compound  symmetry  case  theory  remark  result
adsorbate-free Ru (0001) facet  -  Al atom (bonded to C and 2 Cl, and to 3 Ru of the surface) of intact adsorbed AlMeCl2, 0.99 nm⁻² coverage  r²SCAN ΔSCF on r²SCAN+rVV10 geometries  its lab check passed, but had no case like this; its calibration, in a metal, may not carry over; at best metastable, as a reacted form is lower  Al 2p3/2 core-level binding energy (CLBE, Fermi-level reference, aligned to one measured peak) 73.06 eV
ferroelectric orthorhombic HfO2  -  Ti_Hf–Zr_Hf pair, charge -2, spin 1, about C1 symmetry, nucleus: Hf with 7 O at 2.06 to 2.23 Å, 3.38 Å from the atom with the most spin  HSE06  the electron may be partly the host's own  Voronoi spin population of the atom 0.009 electrons; d-orbital spin population in the atom's PAW sphere 0.008 electrons
Nb4N3  I4/mmm, No. 139  point defect Sn_i  r²SCAN  not checked against measurements  E_sol(Sn) vs. bulk Sn 7.57 eV
bixbyite In2O3  Ia-3, No. 206  Ga_In–Ga_In pair, charge +1, spin 1/2, on the In site with 6 O at a mean 2.18 Å and the In site with 6 O at a mean 2.19 Å, about C1 symmetry, nucleus: Ga with 5 O at 1.90 to 2.06 Å, part of the defect, 2.75 Å from the atom with the most spin  DD-PBE0 on HSE06 geometries  -  Voronoi spin population of the atom -0.005 electrons
Si(111) with a full OH monolayer on the surface Si atoms, after 5.2 nm⁻² of the OH have been replaced by Cl  -  reaction OH(surface) + 1/2 Cl2(g) → Cl(surface) + 1/2 O2(g) + 1/2 H2(g), 1.15 nm² surface cell  r²SCAN+rVV10  this method missed its lab check on metals  mean reaction energy between zero coverage and this coverage 1.37 eV
single Rh adatom at a triangular-microfacet step edge (B step) on the (111) face of Ag  -  -  transition-state theory on PBEsol with r²SCAN+rVV10's prefactor  the same calculation in r2SCAN+rVV10 missed its lab check on barriers; the adatom is metastable, as it's lower once it enters or rearranges the surface  hopping rate per path along the step edge, at its foot, at 25 °C 14000 s⁻¹; hopping rate per path along the step edge, at its foot, at 100 °C 610000 s⁻¹; hopping rate per path along the step edge, at its foot, at 250 °C 4.6e+07 s⁻¹; hopping rate per path along the step edge, at its foot, at 400 °C 5.1e+08 s⁻¹
amorphous-phase HfF4  -  ligand transfer F* + Zn(CH3)2 → CH3* + ZnF(CH3), which hands CH3 to a top Hf atom (originally bonded to 6 F), 1.39 nm² surface cell  RPBE//r²SCAN+rVV10  not checked against measurements; one site of one small amorphous model  E_ads of the reactant prior to reaction (more negative = stronger binding) 0.52 eV; ΔE_rxn (separated reactants → separated products) 1.08 eV; reaction energy before product desorption, relative to the separated reactants 0.50 eV; desorption energy of the product molecule 0.58 eV
fluorinated (-111)-oriented slab of monoclinic HfO2 with 18.3 × 10¹⁴ fluorine atoms per cm²  -  reaction Hf(CH3COO)* + 3 F* → Hf vacancy + HfF3(CH3COO)(g) at a top Hf atom (originally bonded to 6 F; already out on the surface, 6.3 Å from its lattice site), 1.31 nm² supercell with the surface rebuilt  RPBE//r²SCAN+rVV10  not checked against measurements; the surface has many rebuilt forms, and lower ones may exist; the surface is metastable, as it has a lower form  energy to desorb the etch product 0.58 eV
Ti5Si3 deposition via 5 TiCl4(g) + 13 SiH3N(CH3)2(g) → Ti5Si3(s) + 13 CH3NCH2(g) + 10 SiCl2(g) + 26 H2(g)  -  -  ωB97M-V with measured sublimation enthalpies and rev-vdW-DF2's formation energy of the solid  this method missed its lab check  enthalpy of reaction at 298 K 28.66 eV
wurtzite AlN  P63mc  Hf on Al's site next to Hf on Al's site, charge +1, spin 1/2, about Cs symmetry, nucleus: Al with 4 N at 1.85 to 1.90 Å, 3.24 Å from the atom with the most spin  r²SCAN on HSE06 geometries  the isotropic part lacks core polarization  isotropic component of the aluminum-27 hyperfine interaction 13.4 MHz; axial part b of the aluminum-27 hyperfine interaction (A∥ = A_iso + 2b) 0.94 MHz
α-cristobalite SiO2(101) with 4.9 single silanols per nm²  -  band of the O-H stretch of weakly hydrogen-bonded OH bonded to Si (the higher in wavenumber of 2 such; one mode per cell) at the reacting site before the step O-SiMe3* + Sn(NMe2)4 → O-Sn(NMe2)3* + SiMe3(NMe2) (earlier: SiMe3(NMe2) binds at O-H and loses NMe2 as HNMe2), 1.6 nm² cell  r²SCAN+rVV10  not checked against measurements  per-cell infrared absorption intensity for light polarized normal to the surface 1.1 km/mol
Al2O3 on (0001)-oriented SiC (4H polytype)  -  O vacancy (charge +2; 2.1 Å into the amorphous Al2O3 from the interface at the C face (000-1) of 4H-SiC; nearest its centre are Al at 1.7 Å, O at 1.9 Å and Al at 2.0 Å) in a stack  PBEsol on HSE06 geometries  atoms' shifts narrowly missed their lab check; one small model of the interface; includes a wider rearrangement of the stack  defect-induced initial-state Al 2p core-level shift for one atom 1.7 Å from the defect center 1.39 eV; defect-induced initial-state O 1s core-level shift for one atom 1.9 Å from the defect center 1.36 eV; defect-induced initial-state Al 2p core-level shift for one atom 2.0 Å from the defect center 0.99 eV; defect-induced initial-state O 1s core-level shift for one atom 2.1 Å from the defect center 0.98 eV; defect-induced initial-state O 1s core-level shift for one atom 2.3 Å from the defect center 0.98 eV; defect-induced initial-state O 1s core-level shift for one atom 2.4 Å from the defect center 1.60 eV
a-In-Ga-O (cation ratio In:Ga = 3:1)  -  O atom (bonded to 3 In; 2.20 Å from the defect) at an O vacancy (charge +2; the missing O was bonded to 3 In and 1 Ga; nearest metals In at 2.2 Å, Ga at 2.2 Å, In at 2.3 Å, In at 2.5 Å and In at 3.3 Å)  HSE06 on r²SCAN geometries  such values missed their lab check; a learned potential made the glass; the structure isn't a minimum in HSE06  ¹⁷O quadrupole coupling constant (C_Q) 3.68 MHz
HfSi2  Cmcm, No. 63  freestanding 1.3-nm-diameter nanowire oriented along the [001] direction, modeled as a periodic Hf10Si20 cell of 30 atoms  r²SCAN  -  broken-bond fraction of the ideal bulk-truncated structure (bulk bonds ≤ 3.23 Å) 18 %; ratio of undercoordinated to total atoms Nuc/N_tot for the ideal bulk truncation 67 %
gaseous SO2F2  -  name: sulfuryl fluoride  binary-encounter-Bethe (BEB) theory on G0W0 levels//ωB97X-D3(BJ)  not checked against measurements  k_ion (Maxwellian electrons, kBT = 2 eV) 2e-17 m³/s; k_ion (Maxwellian electrons, kBT = 3 eV) 3.2e-16 m³/s; k_ion (Maxwellian electrons, kBT = 5 eV) 3.6e-15 m³/s; k_ion (Maxwellian electrons, kBT = 10 eV) 2.9e-14 m³/s
4H-SiC  -  B_Si–Cl_C pair, 4H host, C-sublattice h site and Si-sublattice k site, +1 charge state, spin-1/2, near-C1 symmetry  PBEsol on HSE06 geometries  -  total boron spin population 0.04 electrons; total carbon spin population 0.28 electrons; total chlorine spin population 0.02 electrons; total silicon spin population 0.66 electrons